Computed values

compound; space group; case; method; remark; result
CoCp2 adsorbed on hydroxylated monoclinic ZrO2(-111), with 4.5 bridging OH per nm²; -; not dissociated, surface concentration 0.75E14 cm-2; r2SCAN+rVV10; -; "shortest C_ads–Zr_surf bond distance 2.80 angstrom; largest Co-C bond length change, adsorbed minus free molecule -0.037 angstrom; largest change in C–C bond distance upon adsorption 0.020 angstrom"
methylated a-SiO2 (SiOCH model) with 2.8 Si-CH3 and 1.4 OH per nm²; -; "reaction Ru(tmm)(CO)3 → Ru(tmm)(CO)2* + CO (Ru(tmm)(CO)3 = tricarbonyl(trimethylenemethane)ruthenium) at a full inhibitor layer of butanoic acid (bound by nPrCOOH + OH* → C4H7O2* + H2O; 0.7 per nm²), supercell area of 1.45 nm²"; r2SCAN+rVV10; "not checked against measurements; one patch of a glass that a learned potential made; the slab may have a lower form"; "reaction energy with the products still adsorbed, referenced to the separated reactants 0.86 eV; reaction energy to the fully separated products, referenced to the separated reactants 1.05 eV"
gaseous AlHMeCl; -; name: chlorohydrido(methyl)aluminium; ωB97X-D3(BJ); -; "Al Hirshfeld charge 0.55 e; partial charge (Hirshfeld) of the lone H on central Al -0.15 e; Hirshfeld charge on the CH₃ ligand -0.16 e; Cl Hirshfeld charge -0.23 e"
gaseous CH2SiMe3; -; name: trimethylsilylmethyl radical; r2SCAN-D4//ωB97X-D3(BJ); this method's mean absolute error is over its lab check's limit; adiabatic EA 0.68 eV
HF-induced Ti–O bond scission in Ti(OH)3-OSi(OH)3 (a cluster representing titanium silicate) in water; -; 3 extra explicit H2O, [etchant] = 1 M, incoming ligand coordinates to the metal first; ωB97M-V/SMD//B3LYP-D4; "this method missed its lab check; includes the metal's uptake of water; the metal may hold too few waters; forms with a further bridge, which can be much lower, were left out"; "reactant-complex free energy at 25 °C, referenced to the free reactants 13.6 kJ mol⁻¹; Gibbs energy of activation for TS1 measured from the separated reactants (Ti-F formation and H transfer, 25 °C) 17.3 kJ mol⁻¹; Gibbs free energy of the first intermediate (bond intact, new non-water ligand on the metal) relative to the separated reactants at 25 °C -31.6 kJ mol⁻¹; Gibbs free energy of the second transition state (H transfer) relative to the separated reactants at 25 °C 3.5 kJ mol⁻¹; Gibbs energy of the 2nd intermediate with respect to the infinitely separated reactants at 25 °C (bond retained, new group other than water coordinated to the metal) -1.2 kJ mol⁻¹; G(TS3, Ti-O breaking) − ΣG(isolated reactants) at 25 °C 4.2 kJ mol⁻¹"
wurtzite AlN doped with 16.7% Lu on the cation sites; -; (0001) film, +1% biaxial strain, one Al40Lu8N48 SQS, single-domain; r2SCAN+rVV10; -; "frozen-ion piezoelectric constant e33 -0.41 C/m²; e33^int 2.51 C/m²; clamped-ion elastic modulus C33 401 GPa"
Cu; Fm-3m; W-P pair (W on Cu's site and P on Cu's site), 108-site supercell, 2.44 Å apart, on lattice sites 2.53 Å apart, sharing 4 host neighbours; RPBE on rescaled r2SCAN geometries; the same calculation in r2SCAN missed its lab check on indium's pairs in Cu and Ag; E_bind (> 0 attractive, < 0 repulsive) 0.412 eV
the reaction Ti(CH3CH(CH3)O)4* → Ti(CH3CH(CH3)O)3* + CH3CH(CH3)O* on Al-terminated γ-TiAl(110); -; -; harmonic transition-state theory on RPBE//rev-vdW-DF2; -; "log10(k_f/s⁻¹) at 200 °C 6.7; log10(k_f/s⁻¹) at 300 °C 8.0; log10(k_f/s⁻¹) at 400 °C 8.8; log10 of the site-normalized backward rate constant in s⁻¹ at unit coverages, 300 °C 1.4; base-10 logarithm of the reactive sticking coefficient at 300 °C -11.2"
dissociation of adsorbed H2 into 2 adsorbed H atoms on Ir(111) at a F precoverage of 7.8 nm⁻²; -; A = 1.03 nm²; optB88-vdW//rev-vdW-DF2; the same calculation in rev-vdW-DF2 missed its lab check on clean surfaces' barriers; "E_a of the reverse step, with the products adsorbed apart as the reference 0.29 eV; transition-state energy referenced to the vapor-phase reactant -0.57 eV"
non-crystalline InGaZnO4 formed by cooling at 3 kelvin per picosecond; -; O atom (bonded to 4 In and 1 Zn at 2.14 to 2.42 Å), undefected host, quenched structure no. 4; r2SCAN with semicore states; "such values missed their lab check; a learned potential made the glass"; C_Q (e²qQ/h) of ¹⁷O -2.31 MHz
F-decorated O vacancy near the interface of amorphous Al2O3 on amorphous InGaZnO4; -; depth in a-InGaZnO4 = 6.4 Å, relative to interface 1; HISS; "one site in one model; the defect moves or rebonds away from this site; a lower structure may be missing; not checked against measurements"; "F binding energy with E_F at the valence band edge of a-InGaZnO4 (free-atom reference, positive = bound) 1.20 eV; E_b(F) at E_F = midgap of a-InGaZnO4 (vs. free F atom, E_b > 0 means bound) 2.97 eV"
one F atom filling a single Ir vacancy 0.3 Å beneath the Al/Ir-terminated (110) facet of IrAl; -; fluorine relaxes away from the ideal site; BEEF-vdW on rescaled rev-vdW-DF2 geometries; the same calculation in rev-vdW-DF2 missed its lab check on pure metals; "E_f(F_Ir) vs. HF(g) − 0.5 H2(g) and solid Ir 0.06 eV; segregation energy ΔE_seg referenced to a like site 4.4 Å beneath the surface (negative values favour this site) -2.82 eV"
zinc-blende boron nitride; -; H at an interstitial site (H_i), lowest-energy structure taken separately for each charge; HSE; not checked against measurements; "relaxation volume (charge state -1, electron reservoir at the VBM) 4.6 Å^3; trace of the relaxation volume tensor for q = -1, E_F at the CBM 4.0 Å^3; gradient of formation energy against tensile biaxial strain, (001) plane, charge -1, p-type limit (E_F at VBM) -180 meV/%; rate of change of the formation energy with uniaxial-stress tensile strain along [110], q = -1, Fermi energy at the valence band edge, lowest value over orientations -102 meV/%; strain coefficient of the formation energy (tension positive) for uniaxial loading along [110] with free lateral relaxation, most positive over orientations, charge -1, Fermi level at E_V -80 meV/%"
the gas-phase reaction BMe2(acac) → BMe2 + acac; -; acac: acetylacetonato; ωB97M-V//PBE0-D3(BJ); not checked against measurements; "DH_298 (bond dissociation enthalpy) 553.5 kJ mol⁻¹; Gibbs free energy change of the reaction at 298 K and 1 bar 485 kJ mol⁻¹; Gibbs free energy change of the reaction at 500 K and 1 bar 439 kJ mol⁻¹; Gibbs free energy change of the reaction at 700 K and 1 bar 393 kJ mol⁻¹"
transition-state structure for C diffusing into the Mo(110) slab; -; 1.8 × 10¹⁴ C atoms/cm², between the preferred subsurface site in the top 2.15 Å and the preferred site 2.15–4.3 Å deep; rev-vdW-DF2; -; "height of the carbon atom over the uppermost atoms of the pristine surface -2.64 angstrom; distance from the carbon atom to its nearest molybdenum neighbor 2.00 angstrom; atoms-in-molecules (AIM) charge of carbon -1.26 e"
gas-phase reaction Zn(tBu)2 → Zn(tBu) + tBu; -; -; a collision-limit estimate on CCSD(T)//PBE0-D3(BJ); not checked against measurements; "log10 of an upper bound on the high-pressure rate constant in s⁻¹ at 200 °C -8.0; log10 of an upper bound on the high-pressure rate constant in s⁻¹ at 300 °C -3.0; log10 of an upper bound on the high-pressure rate constant in s⁻¹ at 400 °C 0.4"